First-principles data

| Compound | Space group | System | Method | Remark | Result |
|---|---|---|---|---|---|
| platinum dialuminide | Fm-3m, cubic | neutral Al vacancy defect | RPBE on r²SCAN geometries | not checked against measurements | formation energy (against bulk Al) 2.12 eV |
| (101) surface of α-cristobalite SiO2 with 4.9 Q³ silanols/nm² | - | band of the bend of OH bonded to Si (mixed with the Si-O stretch of OH bonded to Si; motion of the slab's own bonds; the higher in wavenumber of 2 such; one mode per cell) at the reacting site before the step O-MoOCl3* + H → O-MoOCl2* + HCl (earlier: MoOCl4 binds at O-H and loses Cl as HCl), 1.6 nm² cell | r²SCAN+rVV10 | such values missed their lab check in r2SCAN+rVV10 | harmonic wavenumber 982 cm-1 |
| slab model of the antipolar orthorhombic Pbca HfO2 (100) surface (free-standing, 6 cation layers) | - | indexed on a 10.0 × 5.2 × 5.0 Å cell, at -1.5% biaxial strain, bare | PBEsol on r²SCAN+rVV10 geometries | not checked against measurements; it may have no barrier to the lower form; only metastable | surface energy (mean of both faces, relative to the equally strained crystal) 2.06 J/m²; energy relative to the bulk monoclinic (P21/c) phase without strain 611.3 meV per cation; magnitude of the difference between its faces' vacuum levels 0.36 eV |
| cubic gallium monoarsenide | - | N in an interstitial position, charge +1, Cs symmetry, local vibrational mode: the highest of 3, mainly a stretch of Ga-N | r²SCAN | the structure may be metastable in r2SCAN | share of the mode's kinetic energy (on the defect's N) 0.89; share of the mode's kinetic energy (on a Ga 1.86 Å from the defect's N) 0.10; angle of the motion from a ⟨100⟩ direction (for the defect's N) 1 degrees |
| amorphous mixed oxide of indium, gallium and zinc in the atomic proportions 2:3:1 | - | O atom (bonded to 1 In, 1 Ga and 1 Zn; 3.23 Å from the defect) at an O vacancy holding one H (charge -1; as H on metal; the missing O was bonded to 1 In, 2 Ga and 1 Zn; nearest metals Ga at 1.6 Å, Ga at 1.8 Å, Zn at 2.5 Å, In at 2.8 Å and Ga at 3.3 Å) | r²SCAN | not checked against measurements; a learned potential made the glass; metals trap two of the electrons, and in HSE06 such forms are almost never as stable as charge +1; without the cell's charged background, about 0.2 eV higher per unit of positive charge; with the core hole its sign may differ | initial-state O 1s binding-energy shift (relative to its element's mean in the defect-free film) -0.06 eV; initial-state O 1s binding-energy shift (relative to the same atom without the defect) 0.19 eV |
| amorphous mixed oxide of indium, gallium and zinc in the atomic proportions 3:1:1 | - | In atom (neighbours O at 2.10, 2.15, 2.16, 2.20, 2.25 and 2.32 Å; nearest metal In at 3.14 Å; 4.61 Å from the defect) at an O vacancy holding one H (charge 0; as H on metal; the missing O was bonded to 1 In and 3 Zn; nearest metals Zn at 2.0 Å, Zn at 2.0 Å, In at 2.2 Å, Zn at 2.8 Å and In at 3.0 Å) | r²SCAN | not checked against measurements; a learned potential made the glass; it may ionize in a larger cell; this method's Ga and In couplings were 30 to 70% too small in two measured radicals; the isotropic part lacks core polarization; this form is never the stable one in HSE06 | isotropic ¹¹⁵In hyperfine coupling 95.0 MHz; principal ¹¹⁵In hyperfine value (smallest in size) 91.0 MHz; principal ¹¹⁵In hyperfine value (middle in size) 91.0 MHz; principal ¹¹⁵In hyperfine value (largest in size) 103 MHz |
| bare α-Al2O3(1-102) | - | ordered monolayer of the carboxylic acid C5H10O2 (R-COOH → RCOO* + H*, R = butyl, H* on a surface anion), 2.74 molecules per nm², 2 per cell | BEEF-vdW on rev-vdW-DF2 geometries | not checked against measurements | reaction energy per molecule (from the uncoated surface and the gas, negative if favourable) -2.75 eV |
| clean TiN(100) | - | I atom (in I3Si; bonded to Si, and to Ti of the surface; one of 2 alike) of reacted SiI4 (split into I3Si (on Ti) and I (on Ti)), coverage 0.86 per nm² | r²SCAN ΔSCF on r²SCAN+rVV10 geometries | its lab check passed, but had no case like this; other products may be lower | core-level I 3d5/2 binding energy (from the Fermi level, calibrated to one measured line) 620.26 eV |
| ruthenium monosilicide | Pm-3m, cubic | Hf diffusion via vacancies, on Ru's site, paired with a vacancy of Ru | RPBE on r²SCAN geometries | not checked against measurements; an upper bound; activation energies built on it missed their lab check | migration barrier (in all three dimensions) 3.14 eV; top of the highest hop in which the guest moves (above the lowest guest-vacancy pair) 2.64 eV |
| a-InZnO (In:Zn = 1:1) | - | Zn atom (bonded to 4 O; 2.53 Å from the defect) at interstitial H (charge +1; as a hydroxyl; nearest metals Zn at 2.5 Å, Zn at 2.5 Å, In at 2.6 Å, Zn at 2.9 Å and Zn at 2.9 Å) | r²SCAN | not checked against measurements; a learned potential made the glass; without the cell's charged background, about 0.2 eV higher per unit of positive charge; with the core hole its sign may differ | initial-state Zn 1s binding-energy shift (relative to its element's mean in the defect-free film) 0.24 eV; initial-state Zn 1s binding-energy shift (relative to the same atom without the defect) 0.21 eV |
| rutile GeO2 | P42/mnm | Fe on Ge's site, net spin 3 μB at charge +1 and 2 μB at charge 0 | HISS | such barriers missed their lab check, and real ones can be far lower | classical capture barrier from the configuration-coordinate curves (hole capture at charge 0) 0.04 eV; Marcus capture barrier (hole capture at charge 0) 0.04 eV |
| hexagonal lanthanum sesquioxide | - | pair made of a substitutional Hf impurity at the La site and H in an interstitial position, charge -1, spin 1/2, about Cs symmetry, nucleus: La with 7 O at 2.36 to 2.84 Å, 3.86 Å from the atom with the most spin | HSE06 | hardly checked against measurements for such a metal; a lower, rearranged state exists; the cell is far too small for this state; the orbital term is left out, and may be large; the isotropic part lacks core polarization | isotropic ¹³⁹La hyperfine coupling a -8.35 MHz; axial ¹³⁹La hyperfine coupling b (A∥ = a + 2b) 4.54 MHz |
| Sn solute at the Σ3 (111)[1-10] STGB in fcc Rh | - | one solute atom per 0.75 nm² | RPBE | only its sign in r2SCAN was checked against measurements | Rice-Wang change in the work of separation per solute atom (negative if embrittling) (solute at its most stable site on either fracture surface) -1.18 eV |
| non-polar orthorhombic (Pbcn) Hf0.5Zr0.5O2 with Ba on 3.12% of the cation sites and Ta on 6.25% of the cation sites | - | stress-free, one quasi-random Zr15Hf14Ta2BaO64 cell | PBEsol | not checked against measurements | energy relative to the polar Pca21 phase 66.1 meV per formula unit |
| aqueous-phase Si–O bond cleavage by H2O in a Si(CH3)(OH)2-OSiH3 cluster model of low-k organosilicate glass | - | 6 further explicit waters, in pure water, associative path | LC-ωPBE-D3(BJ)/SMD//B3LYP-D4 | this method missed its lab check; in ωB97M-V/SMD it lies below a neighboring minimum, so is no barrier from that side | Gibbs energy of the first transition state relative to the separated reactants (Si-O forms and 2 H transfers, 25 °C) 88.7 kJ/mol |
| the aqueous cleavage of the Si-N bond of Si(NH2)2F-N(SiH3)2 (a cluster model of silicon nitride) by H3PO4 with H3O⁺ | - | 3 further explicit waters, etchant at 1 mol/L, its parts already together, associative path | ωB97M-V/SMD//B3LYP-D4 | this method missed its lab check; no saddle was found, so a constrained structure stands in for it | Gibbs energy of the first transition state relative to the separated reactants (Si-O forms, 25 °C) -1.5 kJ/mol; Gibbs energy of the third transition state relative to the separated reactants (Si-O forms, 25 °C) -56.0 kJ/mol |
| reaction Cu(hfac)(vtms)(g) + 1/2 N2H4(g) → Cu(s) + Hhfac(g) + vtms(g) + 1/2 NHNH(g) | - | Hhfac: hexafluoroacetylacetone (enol), hfac: hexafluoroacetylacetonate, vtms: vinyltrimethylsilane, SiC5H12 | r²SCAN+rVV10//rev-vdW-DF2 | this method missed its lab check, putting depositions too far uphill | electronic reaction energy 0.77 eV; reaction free energy with each gas at 1 bar (200 °C) -0.19 eV; reaction free energy with each gas at 1 bar (300 °C) -0.37 eV; reaction free energy with each gas at 1 bar (400 °C) -0.55 eV |
| an O vacancy near the interface of nitrided SiO2 on the polar faces of 4H-SiC | - | 0.6 Å into the amorphous SiO2 from interface 2, the C face, (000-1), of 4H-SiC against nitrided SiO2, total charge +1, reaction: among the atoms of Si-H-C, a step that breaks C-H and forms C-Si and O-H | r²SCAN | one path at one site in one model; a more direct path may be much lower; the products have a lower arrangement; only H's modes are counted; not checked against measurements | zero-point correction to the forward barrier (with hydrogen) -0.106 eV; zero-point correction to the forward barrier (with deuterium) -0.075 eV; zero-point correction to the reverse barrier (with hydrogen) -0.134 eV; zero-point correction to the reverse barrier (with deuterium) -0.094 eV; zero-point correction to the reaction energy (with hydrogen) 0.028 eV; zero-point correction to the reaction energy (with deuterium) 0.020 eV |
| rhombohedral barium metatitanate | - | substitutional Nb impurity at the Ba site | G₀W₀@r²SCAN + r²SCAN relaxation energies | less sure for a partly filled d or f shell; the host's gap is unsure; not converged with the cell's size; not checked against measurements | transition level above valence band (+3/+2) 2.51 eV |
| a-GaZnO (Ga:Zn = 1:1) | - | O atom (bonded to 2 Ga and 2 Zn; 2.57 Å from the defect) at an O vacancy with one H 2.5 Å away (charge -1; as H on metal; the missing O was bonded to 1 Ga and 2 Zn; the metals nearest to the vacant site are Ga at 1.6 Å, Zn at 1.7 Å, Zn at 2.2 Å, Ga at 2.9 Å and Ga at 3.3 Å) | HSE06 on r²SCAN geometries | such values missed their lab check; a learned potential made the glass; metals trap two of the electrons | quadrupole coupling C_Q of ¹⁷O 2.07 MHz |
| amorphous mixed oxide of indium, gallium and zinc in the atomic proportions 3:2:1 | - | Ga atom (neighbours O at 1.88, 1.91, 1.91 and 2.00 Å; H at 1.69 Å; nearest metal Zn at 2.91 Å; 1.69 Å from the defect) at interstitial H (charge -1; as H on metal; nearest metals Ga at 1.7 Å, In at 2.1 Å, In at 2.1 Å, In at 2.9 Å and Ga at 3.2 Å) | LAK on r²SCAN geometries | such values missed their lab check; a learned potential made the glass; usually not the lowest form at this charge | quadrupole coupling C_Q of ⁷¹Ga -16.9 MHz; field-gradient asymmetry η 0.39 |
| GaN(10-10), initially unterminated, after 4.1 N/nm² were exchanged for 3 Br each | - | 0.99 nm² cell | r²SCAN+rVV10 | a rebuilt layer, which a real surface needn't reach | mean Bader charge (added Br bonded to 1 Ga) -0.48 e; mean Br-Ga bond length (added Br bonded to 1 Ga) 2.293 Å |
| zinc-blende Al0.75Sc0.25N co-doped with 8.33% Si on the cation sublattice and 8.33% C on the anion sublattice | - | stress-free, one quasi-random Al32Sc12Si4C4N44 cell | LDA | not checked against measurements | energy relative to the wurtzite phase 100.0 meV per formula unit |
| gas-phase protolysis Pt(CH3O)(CH3)2Cp + CH3OH → Pt(CH3O)2(CH3)Cp + CH4 | - | - | ωB97X-D3(BJ) | - | activation entropy at 298 K and 1 bar (from separated reactants, singlet path) -166.1 J/(mol K); zero-point contribution to the activation enthalpy (from separated reactants, singlet path) -8.8 kJ/mol |